Computed values

## K2Pb2Si2O7 (space group #147)
DFT-PBEsol results
remark: doubtful
m_h* (harmonic average over directions): 2.442 mₑ

## ordered In0.8Al0.2P0.6Sb0.3As0.1 (space group #6)
PET-MAD-S 1.6 (machine-learned potential) results
volume: 27.4 A^3/atom